Calculated properties

Task: estimate the ωB97X-D3(BJ) result for gaseous VEt3(OH)⁺ (singlet, cation of: triethyl(hydroxo)vanadium).
Answer: Hirshfeld atomic charge of V 0.54 e, least positive Hirshfeld charge on one ethyl ligand 0.12 e, most positive Hirshfeld charge on one ethyl ligand 0.22 e and total Hirshfeld charge on the hydroxido ligand 0.00 e